DFT results

## Na4SSe (space group #123)
N12 results
ΔE_mix vs. Fm-3m Na2Se and Fm-3m Na2S: 4.465 meV/atom

## AgLi7O4 (space group #215)
DFT (PBEsol) results
CBM effective mass: 0.57 m_0

## Al3PAsSb (space group C2221)
HSE06 hybrid DFT results
theoretical minimum direct band gap: 1.845 eV
m_h* (harmonic average over directions): 0.330 m_0

## AlPd3 (space group #221), in the Pd3In lattice
HSE06 hybrid DFT results
remark: without LO-TO splitting
ω_max(Γ): 177 1/cm